First-principles data

Ca2BiVO6 in #36, lanthanum substituting for calcium by r2SCAN with HSE06 band edges => (+1/0) CTL above the VBM 3.11 eV, (+1/0) CTL below the CBM 1.09 eV
brannerite-type MgV2O6 in C2/m, Cr on Mg's site, in the growth that favours it most by r2SCAN with HSE06 band edges (remark: further charges may be stable) => energy of defect formation with the Fermi level at the gap centre 0.07 eV
scandium aluminate perovskite, oxygen vacancy, 8d site (0.19, 0.56, 0.69) by r2SCAN with HSE06 band edges => zero-phonon line for hole capture in charge state +1 3.32 eV, Franck-Condon shift d_FC for capture of a hole by a center of charge +1 1.17 eV, ⟨ħω⟩ (h⁺ capture, initial q = +1) 66 meV, Huang–Rhys factor (lower bound) for hole capture in the +1 charge state 17.8, classical hole capture barrier (q = +1) 0.99 eV, PL band maximum ħω_max for radiative capture of a VBM hole in charge state +1 2.15 eV
(0 0 1) Ca4YS5 surface in #139, CaS-terminated, with CaS and YS beneath by r2SCAN => surface energy 0.51 J m-2